DFT results

the intermediate in the aqueous cleavage of the In-As bond of In(OH)2(H2O)-AsH2 (a cluster model of InAs) by OH⁻, 1 further explicit water, etchant at 1 mol/L, hydrolysis; at this point: with the bond broken and no new group other than water on the metal by ωB97M-V/SMD//B3LYP-D4 => In-As Wiberg bond order (bond to the leaving group) 0.06, intrinsic atomic orbital charge on the central In 1.56 e, intrinsic atomic orbital charge on the leaving As -0.66 e